Ga$_2$O$_3$ in the amorphous state, O atom (bonded to 3 Ga; 3.18 Å from the defect) at an O vacancy (charge 0; the missing O was bonded to 3 Ga; nearest metals Ga at 1.5 Å, Ga at 1.7 Å, Ga at 2.0 Å, Ga at 2.8 Å and Ga at 3.1 Å) / DFT (r2SCAN) (remark: such values missed their lab check; a learned potential made the glass) / ¹⁷O quadrupole coupling constant (C_Q) 4.83 MHz / η$_Q$ 0.37
O-precovered Ru(0001) (0.25 ML, hcp sites, 2×2), C atom (bonded to 3 H and C) of intact adsorbed acetic acid, at a coverage of 0.99/nm² / r2SCAN ΔSCF on r2SCAN+rVV10 geometries (remark: the hole is probably overscreened in this small cell) / C 1s BE (vs. E$_F$, one-point calibration to experiment) 285.69 eV
amorphous In-Ga mixed oxide with a molar In-to-Ga ratio of 1:1, In atom (bonded to 5 O; 2.50 Å from the defect) at an O vacancy (charge +2; the missing O was bonded to 4 In; nearest metals In at 2.1 Å, In at 2.2 Å, In at 2.5 Å, In at 2.7 Å and Ga at 3.7 Å) / LAK on r2SCAN geometries (remark: such values missed their lab check, which had only other elements; a learned potential made the glass; the sign means little, as η is near 1) / ¹¹⁵In C_Q 211 MHz
HF-induced splitting of GeH$_2$(SiH$_3$)-OH (SiGe model cluster) at its Ge–O bond with H$_3$O⁺ as co-reactant under aqueous conditions, extra explicit H2O: 3, etchant: 1 mol/L, preassociated, mechanism: associative / r2SCAN-D4/SMD//B3LYP-D4 (remark: this method missed its lab check; rough, as its top isn't a saddle) / Gibbs free energy of activation ΔG‡ at 25 °C for the greatest climb from the reactants or any previously reached minimum 34.9 kJ mol⁻¹ / decadic logarithm of the Eyring–Polanyi rate per bond in s⁻¹ at 25 °C with the pre-formed etchant complex at 1 mol dm⁻³ 6.7
Ni$_3$Ga in Pm$\bar{3}$m, slip by 1/6[11-2] on (111), glide plane in the 2.04 Å interlayer gap / DFT (r2SCAN) (remark: not checked against measurements) / unstable stacking energy, atoms relaxed only perpendicular to the fault plane 247 mJ/m² / fraction of the full slip at which the generalized stacking fault energy peaks, relaxed only along the normal 0.55 / ideal shear strength (atoms relaxed only normal to the slip plane) 4.85 GPa / generalised stacking fault energy at complete slip, with relaxation restricted to the normal direction 217 mJ/m²
germanium (100) surface in the 2×1 reconstruction with one hydrogen atom at each end of every dimer, etch step (*Ge)GeF3 + HF(g) + H2O(g) → *GeH + GeF4(g) + H2O(g) (HF breaking the last Ge-Ge back bond, with H2O as the proton's relay; once the site has reacted with 2 HF), 1.28 nm² surface cell / transition-state theory on r2SCAN+rVV10 (remark: this method missed its lab check on barriers) / log10 of the forward rate constant (s⁻¹) at 25 °C, starting from the adsorbed reactant -22.7 / log10 of the forward rate constant (s⁻¹) at 250 °C, starting from the adsorbed reactant -8.4 / log10 of the forward rate constant (s⁻¹) at 600 °C, starting from the adsorbed reactant -0.8
gas-phase dissociation MoO(NMe2) → MoO + NMe2 / ωB97M-V//ωB97X-D3(BJ) (remark: not checked against measurements) / BDE at 0 K 3.56 eV
amorphous In-Zn oxide (In:Zn = 1:5), Zn atom (bonded to 4 O; to 5 O without the defect; 3.94 Å from the defect) at an O vacancy (charge 0; the missing O was bonded to 1 In and 4 Zn; nearest metals Zn at 1.7 Å, Zn at 1.7 Å, In at 2.3 Å, Zn at 2.3 Å and Zn at 2.4 Å) / DFT (r2SCAN) (remark: not checked against measurements; a learned potential made the glass; it may ionize in a larger cell; with the core hole its sign may differ) / initial-state chemical shift of the Zn 1s binding energy from its mean in the defect-free film 0.24 eV / Zn 1s binding energy shift in the initial-state approximation, relative to the same atom without the defect 0.16 eV
N,N'-diisopropylformamidine adsorbed on α-cristobalite SiO2(101) with 4.9 single silanols per nm², not dissociated, surface concentration 0.61E14 cm-2 / r2SCAN+rVV10 / deformation energy of the surface 0.46 eV / deformation energy of the adsorbate 0.20 eV / adsorbate-surface interaction energy E$_{int}$ at the adsorbed geometry -1.88 eV / nonlocal dispersion component of E$_{ads}$ -0.48 eV
(111)-oriented CoSi$_2$ with a bare surface ending in the atomic planes Si, Co, Si, surface Co atom (bonded to H and 7 Si; 0.6 Å below the adsorbate-free surface's top heavy atom) beside reacted SiH2(NHtBu)2 (split into C8H21N2Si (on Co and Si) and H (on Co and Si)), at a coverage of 0.91/nm² / PBEsol ΔSCF on r2SCAN+rVV10 geometries (remark: its lab check passed, but had no case like this; its calibration, in a metal, may not carry over; other products may be lower) / Co 2p3/2 BE (vs. E$_F$, one-point calibration to experiment) 778.54 eV
gas-phase dissociation Si(OMe)3(O2CH)⁻ → Si(OMe)3⁻ + O2CH / ωB97M-V//ωB97X-D3(BJ) (remark: not checked against measurements; the ion is at best metastable) / D(0 K) 3.71 eV
shorted parallel-plate capacitor made of (0001)-oriented WZ Al$_{0.67}$Sc$_{0.33}$N and (111)-oriented, titanium-terminated TiN electrodes, 8 cation planes thick, ordered alloy with zigzag chains of the rarer cation, rock-salt TiN strained to fit the film, abrupt single-domain model, with 1/3 N removed for each outermost cation at its top interface, polarized away from the top interface / RPBE on r2SCAN+rVV10 geometries (remark: not checked against measurements; the electrode is strained by up to 5.6%) / out-of-plane electric field in the film (negative when opposite to the polarization) 7.4 MV/cm
amorphous InGaZnO$_4$ with a low mass density of 5.24 g cm⁻³, Ga atom (neighbours O at 1.84, 1.85, 1.86 and 1.86 Å; nearest metal In at 3.04 Å; 1.95 Å from the defect) at an O vacancy (charge +2; the missing O was bonded to 2 In, 1 Ga and 1 Zn; nearest metals Zn at 1.9 Å, Ga at 2.0 Å, In at 2.3 Å, In at 3.1 Å and In at 3.6 Å) / DFT (r2SCAN) (remark: such values missed their lab check; a learned potential made the glass; includes a lasting rearrangement of the glass) / nuclear quadrupole coupling constant C_Q of ⁷¹Ga 6.5 MHz / η$_Q$ 0.85
the aqueous cleavage of the Si-O bond of Si(OH)-O at a corner of the cage Si4O6, whose other corners bear H (a cluster model of SiO2) by water, 3 further explicit waters, in pure water, associative path / ωB97M-V/SMD//B3LYP-D4 (remark: this method missed its lab check) / ΔE$_{elec}$ of the product complex vs. separated reactants -100.1 kJ mol⁻¹
pristine p(2×2)-reconstructed Si(100) with buckled dimers, surface Si atom (bonded to 3 Si, and to C of the adsorbate; 0.3 Å below the adsorbate-free surface's top heavy atom; one of 4 alike) beside intact adsorbed benzene, at a coverage of 0.85/nm² / HSE06 ΔSCF on r2SCAN+rVV10 geometries / Si 2p3/2 XPS binding energy referred to the vacuum level of the surface before adsorption and calibrated to a single measured peak 104.30 eV / Si 2p3/2 core-level shift with respect to the substrate line 0.00 eV
H interstitial in an amorphous In-Zn mixed oxide (In:Zn = 1:2 by moles of metal), -1 charge state, H–Zn and H–In bond lengths 1.65 and 1.95 Å, shortest H···O distance 2.64 Å / DFT (r2SCAN) (remark: a learned potential made the glass; this method's wavenumbers just missed their lab check) / highest harmonic vibrational frequency of H 1578 cm-1 / net Bader charge of H -0.45 e
oxygen vacancy in amorphous In–Ga–O (In:Ga = 1:2), site-averaged value / HSE06 (relaxed in HSE06) (remark: a learned potential made the glass; not checked against measurements; only 15 of 32 sites gave a value; in r2SCAN it would probably ionise first at most sites; a larger cell would probably lower r2SCAN's barrier at most sites) / lowest single-hop barrier, charge 0, vacancy moving 1.63 eV
[Au(C$_3$H$_4$N$_2$)(H$_2$O)]⁺ dissolved in water, linear, singlet, ligand bound by 1 ring N, protonated at ring N; ligand, in any protonation state: imidazole / B3LYP-D4/C-PCM with no outer waters / length of the bond between Au and the ring N of the ligand 2.007 Å / gold–water bond length 2.089 Å
In$_2$O$_3$ (cubic, Ia-3) with a substitutional Ga content of 9.5×10²⁰/cm³ (3.12% of In lattice sites), periodic array of neutral dopants, site beside 6 O, at the undoped r2SCAN lattice, a competing form, moved to the site beside 6 O, site symmetry 2 / DFT (r2SCAN) (remark: not checked against measurements) / energy relative to the preferred form with site symmetry -3 0.11 eV / mean nearest-neighbour distance of gallium 2.069 Å / min. NN distance of Ga 2.002 Å / longest Ga nearest-neighbor bond length 2.126 Å / magnitude of the Ga off-centring from the lattice site 0.00 Å
dissociation of adsorbed Al(C$_2$H$_5$)$_2$Cl into adsorbed Al(C$_2$H$_5$)$_2$ and Cl on the Al/Sc-terminated Al$_3$Sc(111) surface / harmonic transition-state theory on r2SCAN+rVV10//rev-vdW-DF2 (remark: the same calculation in rev-vdW-DF2 missed its lab check on barriers; no saddle was found on the path) / log₁₀ of the forward rate constant k$_f$ (s⁻¹) at 200 °C 12.0 / log₁₀ of the forward rate constant k$_f$ (s⁻¹) at 300 °C 12.2 / log₁₀ of the forward rate constant k$_f$ (s⁻¹) at 400 °C 12.4 / 300 °C reverse rate constant per site at unit coverages, log10(k/s⁻¹) 11.3 / common logarithm of the reaction probability per molecule striking the surface from the gas at 300 °C 0.0
the aqueous cleavage of the Si-Si bond of SiF-Si at a corner of a ten-atom cage cut from silicon and capped with H, as on a (111) face (a cluster model of silicon) by HF, 3 further explicit waters, etchant at 1 mol/L, associative path / r2SCAN-D4/SMD//B3LYP-D4 (remark: this method missed its lab check; a lower path may exist) / Gibbs free energy of activation ΔG‡ at 25 °C for the greatest climb from the reactants or any previously reached minimum 103.9 kJ mol⁻¹ / base-10 logarithm of the per-bond Eyring rate in s⁻¹ at 25 °C and an etchant concentration of 1 mol L⁻¹ -5.4
amorphous TiO$_2$ surface with an OH density of 4.1 nm⁻², reaction [C2H3O2]* + Hf(NMe2)4 → NMe2* + [C2H3O2]Hf(NMe2)3* (Hf(NMe2)4 = tetrakis(dimethylamido)hafnium) at a full inhibitor layer of acetic acid (bound by AcOH + OH* → C2H3O2* + H2O; 4.1 per nm²), less one molecule per cell,, 1.46 nm² supercell, gas pressure 10 Pa / transition-state theory on optB88-vdW//r2SCAN+rVV10 (remark: not checked against measurements; one patch of a glass that a learned potential made; other bonds change too; the product can fall back, so it assumes a further step that takes 1 s; with estimated vibrations) / log₁₀ of the net reaction rate per surface site (s⁻¹) at 150 °C, side reactions ignored -1.7 / log₁₀ of the net reaction rate per surface site (s⁻¹) at 250 °C, side reactions ignored -5.0 / log₁₀ of the net reaction rate per surface site (s⁻¹) at 350 °C, side reactions ignored -7.3
Ba-doped monoclinic HfO$_2$ (P21/c) with Ba on 3.12% of cation sites and charge-compensating vacancies on 1.56% of O sites, ε$_{xx}$ = ε$_{yy}$ = -2% referred to the polar phase's (111) plane, this phase's own lowest-energy orientation, one SQS realization, Hf$_{31}$BaO$_{63}$ / r2SCAN+rVV10 (remark: the monoclinic phase is strongly distorted) / crystallographic density 10.071 g cm⁻³ / effective polar phonon frequency ω$_{eff}$ 279 cm-1
Mo(110) slab with a p(2×1) array of O adatoms in threefold-coordinated hollows (½ monolayer), C atom (bonded to H and 2 N; C-N 1.34 Å) of intact adsorbed 1,2,4-triazole, at a coverage of 0.89/nm² / PBEsol ΔSCF on r2SCAN+rVV10 geometries (remark: not checked against measurements) / core-level C 1s binding-energy shift (relative to C bonded to H and 2 N in gaseous triazole, 1.32 and 1.36 Å from its heavy neighbours, after adding the adsorbate-free surface's work function) -1.24 eV
freestanding Hf$_{0.5}$Zr$_{0.5}$O$_2$ membrane with (011) faces and 8 cation layers, derived from the polar oIII polymorph (Pca2_1), polar axis c, Hf and Zr in alternate planes, at -1.5% biaxial strain, with 1 × (OH⁻ added on the positive face and H⁺ added on the negative face) per 36 Å² cell / r2SCAN on r2SCAN+rVV10 geometries (remark: not checked against measurements; sensitive to the arrangement of H) / vacuum level difference between the polar faces (positive minus negative) 0.93 eV
gas-phase reaction Ti(CH3)2Cp2 → Ti(CH3)2Cp + Cp / PBE0-D3(BJ) (remark: not checked against measurements) / reaction enthalpy at 298 K 310.1 kJ mol⁻¹ / Δ$_r$S(298 K, 1 bar) 259 J/(mol K)
Sc-substituted polar orthorhombic Hf$_{0.5}$Zr$_{0.5}$O$_2$ with Sc on 6.25% of cation sites, having compensating vacancies on 1.56% and uncompensated vacancies on 1.56% of its O sites, fully relaxed, one Hf$_{15}$Zr$_{15}$Sc$_2$O$_{62}$ SQS, uniform shift-across (SA) switching path through Pbcm, O passing through the cation planes / DFT (r2SCAN) (remark: not checked against measurements) / ferroelectric switching barrier 163.2 meV per formula unit / energy offset of the reversed-polarization state from the starting state, without dopant migration 8.4 meV per formula unit / switched charge density along c divided by two (P$_s$) 67.8 μC/cm2
bare W(110), reaction SiMe3(OMe) → SiMe3* + OMe* (SiMe3(OMe) = methoxytrimethylsilane), 1.13 nm² cell / rev-vdW-DF2//r2SCAN+rVV10 (remark: not checked against measurements) / E(adsorbed products) − E(separated reactants), with the surface annealed -1.83 eV
zircon (ZrSiO$_4$), potassium interstitial / DD-RSH-CAM (remark: a lower state may be missing; the carriers may be the host's own; this method missed its lab check) / E(1+/0) - E$_{VBM}$ 6.31 eV / E$_{CBM}$ - E(1+/0) 1.67 eV
TaC in Fm$\bar{3}$m, copper hopping between interstitial positions / RPBE on r2SCAN geometries (remark: not checked against measurements) / barrier to long-range 3D migration 2.28 eV / solution energy at the highest saddle point, relative to bulk Cu 8.70 eV
Y substituting for Zr at the 180° domain wall on (010) in ferroelectric orthorhombic (Pca2_1) ZrO$_2$, locally Pbca boundary, tetragonal motif reversed, polar layers not offset, defect with charge -1 at (0, 0, 0) in the paraelectric parent cell, 54 Å² of boundary per defect, boundary motion via O ions crossing the metal-atom plane / r2SCAN on r2SCAN+rVV10 geometries (remark: not checked against measurements; uncorrected for its images' field, which can attract the wall) / domain-wall step barrier through the defect, easier direction 0.773 eV / E$_a$ for the wall step through the defect, harder direction 0.797 eV / maximum cumulative energy rise as the domain wall passes the defect, easier direction 0.773 eV / overall energy barrier for the domain wall to pass the defect, harder direction 0.797 eV
gas-phase dissociation AlMe2(NSi2H6) → AlMe2 + NSi2H6 / ωB97M-V//ωB97X-D3(BJ) (remark: not checked against measurements) / BDE at 0 K 5.04 eV